Within r²SCAN+rVV10, a nonpolar o-phase (Pbcn) HfO2 (100) film with 6 layers of metal ions and vacuum on both sides (indexing cell 4.9 Å × 5.7 Å × 5.2 Å, H2O uptake of 2 per 30 Å² per side) (remark: this method missed its lab check) is found to have a surface energy σ (mean of both faces, relative to the crystal and free H2O at 0 K) of -0.03 J m⁻² and a binding energy per adsorbed H2O relative to the pristine film (negative for favorable binding) of -2.201 eV.
Within r²SCAN+rVV10, an unsupported (001) nanosheet comprising 6 cationic layers of orthorhombic Pca21-Hf0.5Zr0.5O2 (c as the polar axis, Hf and Zr alternating plane by plane, 26 Å² slab cell carrying 1 added F⁻ on its positive face and the same number of added H⁺ on its negative face) (remark: not checked against measurements) is found to have a surface energy σ (mean of both faces, relative to the crystal and free HF at 0 K) of 1.39 J m⁻², a ΔE vs. bulk m-phase (P21/c) and free HF at 0 K of 420.6 meV per cation and a total energy of the corresponding bulk phase relative to the bulk m-phase (P21/c) of 39.3 meV per cation.
a vacuum-separated ZrO2 (001) slab containing 8 cation planes and constructed from the antipolar orthorhombic structure (space group Pbca) (Miller indices referred to a 10.1 × 5.3 × 5.1 Å cell, clean surface) was studied in r²SCAN on r²SCAN+rVV10 geometries (remark: not checked against measurements), where its surface energy σ (mean of both faces) equals 1.78 J m⁻², its total energy relative to the bulk m-phase (P21/c) equals 408.0 meV per cation, its total energy of the corresponding bulk phase relative to the bulk m-phase (P21/c) equals 39.8 meV per cation and its magnitude of the vacuum-level offset between the two faces equals 0.00 eV.
Within r²SCAN on r²SCAN+rVV10 geometries, a free-standing (100) film of 6 cation layers cut from brookite (Pbca) TiO2 (indexed on a 9.2 × 5.4 × 5.1 Å cell, with 1 H2O taken up on each face per 28 Å² cell) (remark: the same calculation in r2SCAN+rVV10 missed its lab check) is found to have a surface energy σ (mean of both faces, relative to the crystal and free H2O at 0 K) of 0.39 J m⁻² and a binding energy per adsorbed H2O relative to the pristine film (negative for favorable binding) of -1.326 eV.